As measured, Ag2CdSnS4 (orthorhombic, Cmc21) has a density of 4.9521 g/cm³ (X-ray density). According to r2SCAN+rVV10, kesterite Ag2CdSnS4 has a ρ of 4.93 g cm⁻³, an energy above the convex hull of competing phases of 7 meV atom⁻¹ and an E_coh of 3.37 eV per atom.
At the r2SCAN+rVV10 level, Ag2CdTiS4 (Pmn2_1, orthorhombic) shows a V/N of 22.9 Å³/atom.
According to r²SCAN, BaMg3Zn2 (P6/mmm) (spin-orbit: if heavy) has a logarithmic average phonon frequency ω_log in r2SCAN, including any spin-orbit correction of 10.4 meV, a clean-limit London penetration depth (r2SCAN, with any spin-orbit correction) of 47 nm, a ξ0 (clean limit, r2SCAN + any SOC correction) of 545 nm, a relative spread of the superconducting gap over the Fermi surface (r2SCAN, with any SOC correction) of 45 %, an electron–phonon coupling constant times mean square phonon energy (r2SCAN, including any spin–orbit correction) of 113 meV² and a pair-breaking current density in the absence of defects of 8 MA/cm².
According to r2SCAN+rVV10, the (310) face of Na2Sn2S3 (I2_13, cubic) has a surface energy per unit area of 0.47 J m⁻².
At the r2SCAN's bands fitted to HSE06's (with spin-orbit coupling) level, Cu2CdO4 (I4_1/a, tetragonal) (temperature: 900, bands: hse06, carriers: electrons, doping: 19) shows a bandgap of the input band structure (HSE06 with SOC) of 1.76 eV.
According to r²SCAN, Rh2Ir (P6_3/mmc, hexagonal) has a formation energy from the elements of 0.01 eV per atom.
According to r²SCAN, TiSn6O8 (F-43m, cubic) has a magnetic moment per atom of 0.00 μ_B/atom.
At the HSE06 level, Mg12S23 (P3, trigonal) (temperature: 300) shows a maximum directional lattice thermal conductivity κ_lat at T = 300 K (BTE with HSE06 force constants) of 1.78 W m-1 K-1, an isotropic average of κl at 300 K in the absence of isotopic disorder (HSE06 Boltzmann transport calculation) of 1.73 W m-1 K-1, a 4-phonon scattering normalised by total scattering for heat-transporting modes at 300 K (phonon Boltzmann equation, HSE06 hybrid DFT) of 13.5 %, a κ-weighted median phonon MFP (HSE06, BTE, 300 K) of 4.6 nm, a κL along a at 300 K (HSE06, BTE) of 1.78 W m-1 K-1 and a κph,b (300 K, HSE06 BTE) of 1.78 W m-1 K-1.
According to r2SCAN, for the best-conducting or the mean polarisation, Mg2Ga4Al (I4/mmm, tetragonal) (remark: above a zero of ε1 at 0.82 eV that is too damped to count) has an energy of the lowest-lying plasmon mode for the most conducting or the mean polarization of 13.72 eV.
At the r²SCAN level, BaGaN (P4/nmm, tetragonal) shows a photon-energy span of the optically clear window above the lowest-lying plasmon mode of 0.13 eV, a photon-energy span of the hyperbolic band of 0.10 eV, a chroma of 7, a lightness index L* of 56, an a* (redness/greenness) of 3 and a colour coordinate b* of -7.
At the r²SCAN level, the (131) face of Dy4MgAl3B16 (Pmm2, orthorhombic) shows a surface energy per unit area of 2.08 J m⁻².
At the HSE06, on the structure from r2SCAN+rVV10, of the electrons alone, at long wavelengths level, V2MoO8 (Cmm2) shows a HSE06 birefringence of 0.570 and a refractive index from the HSE06 hybrid functional of 2.284.
According to r²SCAN, Na5C4S2 (Cmcm, orthorhombic) (no spin) has a modulus of elasticity in shear of 36.7 GPa and an E-modulus of 91.9 GPa.
According to r²SCAN, Cu2HgGeSeS3 (Cm) has a r2SCAN electron-phonon coupling constant λ at a doping of 0.05 holes per atom of 0.16, a logarithmic average phonon frequency ω_log at 0.05 holes per atom in r2SCAN of 12.2 meV, a superconducting critical temperature Tc at a hole doping of 0.05 per atom (anisotropic theory, r2SCAN) of 0.0 K and a superconducting Tc at 0.05 holes/atom (r2SCAN) of 0.0 K.
According to Meep, on r2SCAN with the gap of HSE06, cubic FeS2 has an extinction ratio of the wire grid at 193 nm of 27.9 dB and a wire grid polarizer transmission (193 nm) of 29 %.
According to r²SCAN, the (01-18) face of BaPt3 (R-3m, rhombohedral) has a work function φ of 2.96 eV.